DFT results

At the r2SCAN, with independent particles level, Ta4MoMn (P4/mmm) (gap: HSE06) shows a thickness needed to block 193 nm light to OD 3 of 35 nm, a real part of the film's complex refractive index at 193 nm of 1.60 and a film extinction coefficient at 193 nm of 3.04. At the r2SCAN+rVV10 with the gap of HSE06, with independent particles level, ordered Cd0.5Zn0.5Sb (P212121) (gap: HSE06) shows a thickness needed to block 193 nm light to OD 3 of 50 nm, a real part of the film's complex refractive index at 193 nm of 0.89 and a film extinction coefficient at 193 nm of 2.28. At the r2SCAN+D4, with independent particles level, Bi4Se2S (R-3m) (gap: HSE06) shows a thickness needed to block 193 nm light to OD 3 of 79 nm, a real part of the film's complex refractive index at 193 nm of 0.73 and a film extinction coefficient at 193 nm of 1.45. According to r2SCAN+rVV10, with independent particles, Ta3Ni7 (P-1) (gap: HSE06) has a thickness needed to block 193 nm light to OD 3 of 43 nm, a real part of the film's complex refractive index at 193 nm of 1.26 and a film extinction coefficient at 193 nm of 2.55. At the r2SCAN with the gap of HSE06, with independent particles level, Tl2CuBr4 (P4/mmm) (gap: HSE06) shows a thickness needed to block 193 nm light to OD 3 of 73 nm, a real part of the film's complex refractive index at 193 nm of 2.33 and a film extinction coefficient at 193 nm of 1.43. According to r2SCAN, with independent particles, SrNi5As3 (Cmcm) (gap: HSE06) has a thickness needed to block 193 nm light to OD 3 of 67 nm, a real part of the film's complex refractive index at 193 nm of 1.98 and a film extinction coefficient at 193 nm of 1.57. According to r2SCAN, with independent particles, Ba3CaPd (Cm) (gap: HSE06) has a thickness needed to block 193 nm light to OD 3 of 122 nm, a real part of the film's complex refractive index at 193 nm of 0.68 and a film extinction coefficient at 193 nm of 0.93.